Rb2PtH6 in #225, rubidium-site strontium, 1 in every 16 substituted
functional: MS-B86bl
remark: doubtful: it includes the strain energy of another functional's geometry
ΔE_sub: 0.69 eV

La2Ir3RhSi4 in #21, silicon-site aluminum (next to 4 Ir and 1 Si), 1 in every 12 substituted
functional: PBEsol
ΔE_sub: 0.53 eV

Ge5Si9C2 in Pmm2, Ga substituting for Ge (next to 1 C), 1 in 20
functional: vdW-DF-cx
remark: doubtful: it includes the strain energy of another functional's geometry
ΔE_sub: 0.19 eV

Sn3Ge2Si2 in #1, silicon-site arsenic (next to 3 Ge and 1 Si), 1 in every 8 substituted
functional: r2SCAN+SOC
remark: doubtful: it includes the strain energy of another functional's geometry
ΔE_sub: 0.25 eV

CoNi7Ge4 in #6, nickel-site copper (site 2 of 7), 1 in every 14 substituted
functional: PET-OMat-S (machine-learned potential)
ΔE_sub: 0.63 eV

Sc7Si2Te2 in Imm2, Al substituting for Si, 1 in 6
functional: PBEsol
ΔE_sub: 1.28 eV

Mo4S2Se3Te3 in P1, Bi substituting for Te (site 2 of 3), 1 in 6
functional: optB88-vdW
remark: doubtful: it includes the strain energy of another functional's geometry
ΔE_sub: 1.45 eV

Bi2SSeI2, iodine-site chlorine (site 2 of 2) in a sheet, 1 in every 12 substituted
functional: BLYP
remark: doubtful: it includes the strain energy of another functional's geometry
ΔE_sub: -0.61 eV